{"compound": "baddeleyite-type HfO2", "system": "In_Hf-Lu_Hf pair, charge -1, spin 1/2, about C1 symmetry, nucleus: Hf with 7 O at 2.05 to 2.21 Å, 2.1 Å from the atom with the most spin", "method": "DD-PBE0 on HSE06 geometries", "remark": "this charge is never the stable one; the isotropic part lacks core polarization", "isotropic ¹⁷⁷Hf hyperfine coupling a [MHz]": -21.3, "axial ¹⁷⁷Hf hyperfine coupling b (A∥ = a + 2b) [MHz]": -0.78}